First-principles data

Crystal  System  Method  Remark  log10 of the stability constant at 25 °C  Standard Gibbs free energy change for the reaction at 25 °C [kJ mol⁻¹]
aqueous equilibrium [Y(SO4)(H2O)7]⁺ + SO4²⁻ ⇌ [Y(SO4)2(H2O)7]⁻  ligand, in any protonation state: sulfate  ωB97M-V/SMD//B3LYP-D4 with no outer waters  this method missed its lab check; the method's mean absolute error on like measurements is 9.3 log units  5.4  -30.8
aqueous-phase ligand exchange [Au(C3H3O4)(OH)(H2O)2]⁺ + C3H2O4²⁻ → [Au(C3H2O4)2]⁻ + 3 H2O  ligand, in any protonation state: malonate  ωB97M-V/SMD//B3LYP-D4 with no outer waters  this method missed its lab check; the method's mean absolute error on like measurements is 9.3 log units  28.2  -160.8